DFT results

Si(100)-(2×1), with one H on each dimer atom, band of the Si-H stretch of SiH bonded to three Si (one mode per cell) at the reacting site before the step Si-H* + BCl3 → Si-BCl2* + HCl, 1.2 nm² cell by rev-vdW-DF2 => harmonic frequency 2081 1/cm
amorphous SiO2 with 4.1 OH per nm², band of the Si-O stretch of OH bonded to Si (mixed with the motion of the slab's own bonds; the lower in wavenumber of 2 such; one mode per cell) at the reacting site before the step O-H* + SiPh(OMe)3 → O-SiPh(OMe)2* + MeOH, 1.5 nm² cell by DFT-PBEsol (remark: such values missed their lab check in r2SCAN+rVV10; one small patch, and a learned potential made the glass; less sure, as it couples to atoms that were held) => harmonic frequency 899 1/cm